{"formula": "InSnI3", "sg": "#12", "case": "(110) face, 17.2 Å thick film", "xc": "PBEsol", "ionization energy [eV]": 5.29}
{"formula": "MoIr6Ga", "sg": "P4/mmm", "xc": "vdW-DF-cx", "density of states within about 0.4 eV of the Fermi level [states/eV per atom]": 0.635}
{"formula": "tolbachite (copper(II) chloride)", "sg": "#12", "case": "two-dimensional crystal, 2 layers thick", "xc": "LDA", "magnetic moment [μB per atom]": 0.33}
{"formula": "RhNiSi3Ge", "sg": "#6", "xc": "r2SCAN", "formation energy [eV per atom]": -0.35}
{"formula": "MoPd2Ge3", "sg": "#26", "case": "neutral Mo on the Ge site (next to 2 Ge, 1 Mo and 5 Pd), 24-atom supercell", "xc": "r2SCAN+SOC", "density of states within about 0.4 eV of the Fermi level [states/eV per atom]": 0.353}
{"formula": "MnMo5Ru2C4N4", "sg": "#164", "case": "two widely spaced dopants", "xc": "r2SCAN+SOC", "remark": "doubtful: the cells may differ in a second way, such as a distortion that only some of them made, so their differences needn't come from the stated change", "interaction energy of the pair (negative for attraction) [eV]": 0.212}
{"formula": "SrAu2SiSe4", "sg": "I222", "case": "(100) surface, 6.6 Å film", "xc": "PBEsol", "surface energy [J/m²]": 0.34}
{"formula": "InAlP2", "sg": "#122", "case": "(110) face, 4.0 Å thick film", "xc": "r2SCAN", "ionization energy [eV]": 6.00}